Q: What does RPBE//r2SCAN+rVV10 give for the reaction Al* + 3 F* + Ga(NMe2)3(g) → Al vacancy + AlF2(NMe2)(g) + GaF(NMe2)2(g) at a top Al atom (originally bonded to 5 F) on α-AlF₃(011̄2), 5c site (A = 1.92 nm² per surface cell) (remark: r2SCAN+rVV10 missed its lab check on which materials etch)?
A: The net reaction energy per atom removed is 3.25 eV.

Task: estimate the rev-vdW-DF2//r2SCAN+rVV10 result for the etch reaction LaF3(s) + iPrOH(g) → LaF2(OiPr)(g) + HF(g) of bulk crystalline LaF₃ (space group P-3c1) (remark: only r2SCAN+rVV10 has a lab check's verdict).
Answer: net reaction energy per atom removed 4.53 eV